Computed values

Within DFT (r2SCAN), Co3BeAl2 [P4/mmm] is found to have a shear modulus μ of 143 GPa and an E-modulus of 347 GPa.